Calculated properties

LDA run on SnFe3Ge2 in P-6m2, ferromagnetic finished: density of states within about 0.4 eV of the Fermi level = 0.835 states/eV per atom, spin polarisation near the Fermi level = -34.62 %, largest spin moment on one atom = 1.706 μB
MS2 run on orthorhombic ruthenium diboride finished: density of states within about 0.4 eV of the Fermi level = 0.218 states/eV per atom
r2SCAN run on NbW3S7Se in Pm finished: density of states within about 0.4 eV of the Fermi level = 0.220 states/eV per atom
TPSS run on ZrTi2N3 in C2/m, +2.4% biaxial strain in the (010) plane finished: density of states within about 0.4 eV of the Fermi level = 0.416 states/eV per atom
LAK run on ordered Hf0.5Ti0.5TaSi4 in Pm, (001) in-plane biaxial strain of -3.6% finished: density of states within about 0.4 eV of the Fermi level = 0.361 states/eV per atom
r²SCAN+rVV10 run on ordered Hf0.25Ti0.75Si2 in Amm2, applied [100]–[010] shear of +6.75% finished: density of states within about 0.4 eV of the Fermi level = 0.266 states/eV per atom
r2SCAN run on ZrNb5N6 in P-6m2 finished: density of states within about 0.4 eV of the Fermi level = 0.236 states/eV per atom
r²SCAN+D3(BJ)+SOC run on ordered LiTa0.5Nb0.5NCl in P-6m2 finished: density of states within about 0.4 eV of the Fermi level = 0.384 states/eV per atom
rev-vdW-DF2 run on Ni3Sb2PCl in C2, [001] axis strained uniaxially by -1% finished: density of states within about 0.4 eV of the Fermi level = 0.517 states/eV per atom
PBE run on Ni7Al2Ga2 in P-6m2 finished: density of states within about 0.4 eV of the Fermi level = 0.644 states/eV per atom
PBE run on Nb7Ni6 μ phase, (0001) in-plane biaxial strain of +2% finished: density of states within about 0.4 eV of the Fermi level = 1.116 states/eV per atom, energy relative to the unstrained cell = 12.26 meV/atom, mean in-plane stress, positive in tension = 6.633 GPa
LAK run on SnSi7C4Ge4 in P3m1 finished: density of states within about 0.4 eV of the Fermi level = 0.241 states/eV per atom
PBE run on Hf3Zr2TiN6 in C2/m, [001] axis strained uniaxially by +2.4% finished: density of states within about 0.4 eV of the Fermi level = 0.327 states/eV per atom
rVV10 run on In2Al4N3Sb3 in P3m1, P = 4 GPa finished: density of states within about 0.4 eV of the Fermi level = 0.284 states/eV per atom
PBE+D3(BJ) run on Y2Bi2AsCl in P3m1 finished: density of states within about 0.4 eV of the Fermi level = 0.665 states/eV per atom
PBEsol run on Ba2SmCu3O7 in Pmmm, -3% biaxial strain in the (001) plane, other dimensions held finished: density of states within about 0.4 eV of the Fermi level = 0.586 states/eV per atom, spin polarisation near the Fermi level = 58.60 %, largest spin moment on one atom = 4.853 μB, energy relative to the unstrained cell = 29.63 meV/atom, mean in-plane stress, positive in tension = -13.15 GPa
PBEsol run on Cd2Nb in Fddd, on the lattice of Mg2Nb finished: density of states within about 0.4 eV of the Fermi level = 0.697 states/eV per atom
r2SCAN run on ordered Zr0.5Ti0.5VO4 in C222, -1.5% strain along [100], no Poisson relaxation finished: density of states within about 0.4 eV of the Fermi level = 0.395 states/eV per atom, spin polarisation near the Fermi level = 99.33 %, largest spin moment on one atom = 1.040 μB
PBE run on Fe3CoNi2 in C2/m, (001) in-plane biaxial strain of +3% finished: density of states within about 0.4 eV of the Fermi level = 0.965 states/eV per atom, spin polarisation near the Fermi level = -47.03 %, largest spin moment on one atom = 2.685 μB, energy relative to the unstrained cell = 12.73 meV/atom, mean in-plane stress, positive in tension = 5.323 GPa
r2SCAN run on Te2SO9 in Cmmm finished: density of states within about 0.4 eV of the Fermi level = 0.176 states/eV per atom
r2SCAN run on CrCoCuGa in P4mm, P = 12 GPa finished: density of states within about 0.4 eV of the Fermi level = 0.507 states/eV per atom, largest spin moment on one atom = 3.415 μB
vdW-DF-cx run on Ti2CrN3 in C2/m, +4.5% shear strain between [010] and [001] finished: density of states within about 0.4 eV of the Fermi level = 0.452 states/eV per atom, spin polarisation near the Fermi level = -8.51 %, largest spin moment on one atom = 1.623 μB
r2SCAN run on TaNb2C3 in C2/m, C2/m-ordered, unlike-pair fraction 39% finished: density of states within about 0.4 eV of the Fermi level = 0.396 states/eV per atom, energy relative to the C2/m order with 44% unlike pairs = 0.291 meV/atom
PBE run on rhombohedral Sb in R-3m (remark: doubtful) finished: density of states within about 0.4 eV of the Fermi level = 0.163 states/eV per atom